Within rev-vdW-DF2, cyclo[C(CHCH)CHCHCHCH] adsorbed on Al-terminated RuAl(100) is found to have a minimum adsorbate–surface C–Al distance of 2.04 Å and a longest carbon-carbon bond length in the adsorbate of 1.45 Å.
cyclo[CCHCHCHCHCHCHCH] adsorbate on the Al-terminated θ-CuAl2(001) facet was studied in rev-vdW-DF2, where its minimum adsorbate–surface C–Al distance equals 2.08 Å and its longest carbon-carbon bond length in the adsorbate equals 1.44 Å.